rev-vdW-DF2 predicts that the transition state for F penetration into the Sc-terminated ScSi(010) surface (axes c < a < b, the most weakly bound atom of an adsorbed layer of 10.3 F atoms/nm² (6 per cell), with the others left on the surface, between its most stable site on the surface and that up to 2.15 Å deep) (remark: the saddle leads to a state with another adatom moved) has a height of F relative to the top atomic plane of the clean surface of 0.30 angstrom, a closest fluorine–scandium contact distance of 1.83 angstrom, a distance from F to its nearest F neighbor in the adlayer of 2.77 angstrom and a Bader charge of the fluorine atom of -0.72 e.

rev-vdW-DF2 gives the transition state for diffusion of F into the Si-terminated PtSi(011) surface (axes b < a < c, the most weakly bound atom of an adsorbed layer of 5.1 F atoms/nm² (4 per cell), with the others left on the surface, between its most stable site on the surface and that up to 2.37 Å deep) (remark: the saddle leads to a state with a displaced host atom) a height of F relative to the top atomic plane of the clean surface of -1.05 angstrom, a closest fluorine–silicon contact distance of 1.63 angstrom, a distance from F to its nearest F neighbor in the adlayer of 4.62 angstrom and a Bader charge of the fluorine atom of -0.90 e.

rev-vdW-DF2 predicts that the transition state for F penetration into the Si-terminated NiSi2(111) surface (most weakly bound F adatom at a coverage of 9.8 atoms/nm² (5 per cell), the rest remaining adsorbed, between its most stable surface site and its most stable subsurface site within 2.58 Å of the surface) (remark: the saddle leads to a state with another adatom moved) has a height of F relative to the top atomic plane of the clean surface of -0.20 angstrom, a closest fluorine–silicon contact distance of 1.74 angstrom, a distance from F to its nearest F neighbor in the adlayer of 2.52 angstrom and a Bader charge of the fluorine atom of -0.87 e.

rev-vdW-DF2 gives subsurface fluorine occupying an interstitial position in Al-terminated NiAl(100) (fluorine overlayer of 4.5 atoms/nm² (3 per cell), most loosely bound atom at its most stable interstitial site within a depth of 2.15 Å, others left adsorbed) (remark: metastable, as a structure with another adatom moved lies lower) a height of F relative to the top atomic plane of the clean surface of -2.03 angstrom, a closest fluorine–aluminum contact distance of 1.86 angstrom, a closest fluorine–nickel contact distance of 2.10 angstrom, a distance from F to its nearest F neighbor in the adlayer of 4.56 angstrom and a Bader charge of the fluorine atom of -1.01 e.

rev-vdW-DF2 predicts that the TS for inward diffusion of F into the stepped Mo(321) surface (most weakly bound F adatom at a coverage of 10.8 atoms/nm² (6 per cell), the rest remaining adsorbed, between its most stable surface site and its most stable subsurface site within 2.15 Å of the surface) has a height of F relative to the top atomic plane of the clean surface of -2.69 angstrom, a closest fluorine–molybdenum contact distance of 2.04 angstrom, a distance from F to its nearest F neighbor in the adlayer of 3.48 angstrom and a Bader charge of the fluorine atom of -0.81 e.

rev-vdW-DF2 predicts that interstitially dissolved fluorine just under the stepped (211) face of iridium (fluorine overlayer of 9.6 atoms/nm² (7 per cell), most loosely bound atom at its most stable interstitial site within a depth of 2.15 Å, others left adsorbed) (remark: metastable, as a structure with a displaced host atom lies over 1 eV lower) has a height of F relative to the top atomic plane of the clean surface of -1.95 angstrom, a closest fluorine–iridium contact distance of 2.06 angstrom, a distance from F to its nearest F neighbor in the adlayer of 3.86 angstrom and a Bader charge of the fluorine atom of -0.62 e.

rev-vdW-DF2 gives interstitial F beneath the N-terminated (10-11) surface of ε-TaN (weakest-bound of 4 F_ads per cell (4.8 nm⁻²) taken to its lowest-energy site with depth between 2.15 and 4.3 Å, the rest remaining F_ads) a height of F relative to the top atomic plane of the clean surface of -3.90 angstrom, a closest fluorine–tantalum contact distance of 2.08 angstrom, a closest fluorine–nitrogen contact distance of 2.35 angstrom, a distance from F to its nearest F neighbor in the adlayer of 5.24 angstrom and a Bader charge of the fluorine atom of -0.76 e.

rev-vdW-DF2 predicts that the saddle point for F migration into the Cu(100) surface (1.7 F/nm², most stable surface site ↔ most stable subsurface site at 2.15–4.3 Å depth) (remark: the saddle leads to a state with a displaced host atom) has a height of F relative to the top atomic plane of the clean surface of -2.69 angstrom, a closest fluorine–copper contact distance of 1.98 angstrom and a Bader charge of the fluorine atom of -0.76 e.

rev-vdW-DF2 predicts that interstitial F in the subsurface of Ni/Si-terminated NiSi(010) (axes b < a < c, weakest-bound atom of a 10.4 F atoms/nm² adlayer (6 per cell), rest left on the surface, most stable site 2.15–4.3 Å below the surface) (remark: a whole plane shifted sideways, so it may depend on the slab's size; metastable, as a structure with a displaced host atom lies lower) has a height of F relative to the top atomic plane of the clean surface of -2.32 angstrom, a closest fluorine–silicon contact distance of 1.68 angstrom, a closest fluorine–nickel contact distance of 2.10 angstrom, a distance from F to its nearest F neighbor in the adlayer of 4.25 angstrom and a Bader charge of the fluorine atom of -0.91 e.